Computed values

* Cu4 O8 Ti3 (R3̄m): DFT-r2SCAN calculated direct band gap 0.93 eV
* Al3 Cu1 O6 (Pc): DFT-r2SCAN calculated direct band gap 0.33 eV